* potassium gold phosphide (K5AuP2) (R-3m): PBEsol effective mass of electrons 0.26 m_0
* Al2PSb (I-42d), [100] axis strained uniaxially by -0.8%: r2SCAN (remark: doubtful) effective mass of electrons 0.38 m_0
* lead tin mercury sulfide (Pb2Sn2HgS5) (Cm), +1% isotropic strain within the (001) plane: SCAN+rVV10 effective mass of electrons 0.33 m_0
* potassium rhodium selenide (KRhSe2) (R-3m): r2SCAN effective mass of electrons 0.34 m_0
* Ga2STe2 (Imm2), -0.75% isotropic strain within the (100) plane: TASK effective mass of electrons 0.33 m_0
* CdHgSSe (P3m1): r2SCAN (remark: doubtful: the gap is so narrow that the bands may be inverted) effective mass of electrons 0.03 m_0
* Ag5Te2Cl (C2/m): HSE06 effective mass of electrons 0.40 m_0
* Cs6OSe2 (P-3m1): PBEsol effective mass of electrons 0.30 m_0
* Al6Si5 (R-3c), +2% uniaxial strain along [0001]: PBEsol effective mass of electrons 0.25 m_0
* InK4BrCl4 (Cm), +2.4% isotropic strain within the (001) plane: r2SCAN (remark: doubtful) effective mass of electrons 0.70 m_0
* C6H3Cl2NO2 (P21/m), pressurized to 2 GPa: AM05 effective mass of electrons 2.14 m_0
* CdAgSbS4 (P1): EV93 effective mass of electrons 0.58 m_0
* yttrium tantalum iridium antimonide (YTaIr2Sb2) (Pmn21): BLYP effective mass of electrons 0.70 m_0
* LiCd2InSe4 (I-42m), -1.5% biaxial strain in the (001) plane: HSE06 effective mass of electrons 0.17 m_0
* silver zinc aluminum sulfide (Ag2ZnAl2S5) (Cm): r2SCAN effective mass of electrons 0.23 m_0
* bromellite (BeO), [1-100] axis strained uniaxially by -2.4%: PBEsol effective mass of electrons 0.60 m_0
* As2OS2 (P4/nmm): rVV10 (remark: doubtful: the gap is so narrow that the bands may be inverted) effective mass of electrons 0.26 m_0
* C30H12O4 (P-1), pressurized to 2 GPa: r²SCAN+rVV10 (remark: doubtful) effective mass of electrons 2.32 m_0
* lead zirconium titanium oxide (Pb2ZrTiO6) (Pmm2), +0.75% isotropic strain within the (001) plane: r²SCAN+rVV10 (remark: doubtful) effective mass of electrons 1.12 m_0
* YbYO4 (Cm): r2SCAN (remark: doubtful) effective mass of electrons 1.19 m_0
* alpha-B (R-3m): LMBJ (remark: doubtful) effective mass of electrons 1.25 m_0; vs experiment: B (β-rhombohedral, R-3m): electron mass 4.5 m_e
* rhombohedral AlLaO3: r2SCAN effective mass of electrons 0.71 m_0
* C5H5Cl3Ti (P21/m), at 1 GPa: r2SCAN effective mass of electrons 4.27 m_0
* Li-Nb-Rh-Tl compound LiNbRhTl (F-43m): r2SCAN effective mass of electrons 0.36 m_0
* AgCaTeF (P4/nmm): HSE06 effective mass of electrons 0.24 m_0
* In2SeS (P-6m2), -1% biaxial strain in the (0001) plane: r²SCAN+D3(BJ) effective mass of electrons 0.16 m_0
* Mg2CdZnTe4 (Cm), -1.5% uniaxial strain along [001], other dimensions held: GLLB-SC effective mass of electrons 0.18 m_0
* C6H9N3S2 (P21): optB88-vdW effective mass of electrons 1.90 m_0
* Ti3Pt2NiSi3 (P3m1): r2SCAN effective mass of electrons 1.91 m_0
* ZnMg3CsPAs2 (Pmm2): HSE06 effective mass of electrons 0.29 m_0
* C10H8N2O2Se (P-1): optB88-vdW (remark: doubtful) effective mass of electrons 4.12 m_0
* rhombohedral Al4C3 (R-3m), strained +2.4% in shear between [1-100] and [11-20]: PBEsol (remark: doubtful) effective mass of electrons 0.35 m_0